Computed values

Compound  Functional  Remark  n (λ = 633 nm)
non-crystalline InHfSiGeOx (In:Hf:Si:Ge = 50:27:17:6)  r2SCAN with HSE06's shift  a learned potential made the glass  1.962
non-crystalline InSiOx (In:Si = 77:23)  r2SCAN with HSE06's shift  a learned potential made the glass  1.957
non-crystalline SnZnGeOx (Sn:Zn:Ge = 66:18:16)  r2SCAN with HSE06's shift  a learned potential made the glass  2.028
non-crystalline SiLaOx (Si:La = 88:12)  r2SCAN with HSE06's shift  a learned potential made the glass  1.551